Simulation summary

With r²SCAN+SOC, we obtain for a (110)-oriented surface of tetragonal YSi2 (slab thickness = 8.3 Å) a calculated energy gap of 0.0 eV. In the lab, bulk YSi2 (phase not stated) shows a band gap of 0 eV (metallic, no gap).